DFT results

| formula | symmetry | system | method | remark | calculated minimum direct band gap [eV] | experiment |
|---|---|---|---|---|---|---|
| SiGe | P-6m2 | - | HSE06 | - | 1.463 | - |
| Cs3KPd2H4 | Amm2 | - | HSE12 | - | 2.051 | - |
| argyrodite Li6PO5Cl | - | - | r2SCAN | - | 6.408 | - |
| Pb2Mg2SSe3 | P4mm | +1.5% isotropic strain within the (110) plane | r2SCAN | - | 1.447 | - |
| Ba2Si3O8 | P21 | -1.5% isotropic strain within the (001) plane | HSEsol+SOC | - | 6.232 | - |
| BaCrO4 | I41/a | - | DD-RSH-CAM | - | 5.634 | BaCrO4 (Pnma): band gap = 2.6 eV |
| C10H18Br2N4Te2Sn | P-1 | - | HSE06+D3(BJ) | - | 3.821 | - |
| Au2GaAsSe4 | I-4 | - | r2SCAN | - | 0.940 | - |
| Mg2Hg4SSe5 | P3m1 | ε_biax = -3% in the (0001) plane, all other strains zero | r²SCAN+D3(BJ) | doubtful: the gap is so narrow that the bands may be crossed or inverted | 0.035 | - |
| Rb2InGaAs2O | Cm | P = 2 GPa | HSE06 | - | 1.853 | - |
| SrHSeBr | Cmc21 | fixed BaHSeBr cell | r²SCANh | - | 4.380 | - |
| C3H9ClSi | P21/m | under +5.4% shear between [001] and [010] | MGGAC | - | 7.069 | - |
| Sc2Te3 | Fmm2 | - | HSE06+D3(BJ) | - | 1.700 | - |
| HfSn2SSe5 | P3m1 | uniaxially strained by +1.5% along [1-100] | r²SCAN+D3(BJ) | - | 1.253 | - |
| Pb3SnSe4 | C2/m | P = 3 GPa | r2SCAN | doubtful: the gap is so narrow that the bands may be crossed or inverted | 0.146 | - |
| Sn3GeO8 | Pmmm | ε_biax = +1% in the (010) plane, all other strains zero | r2SCAN | - | 1.302 | - |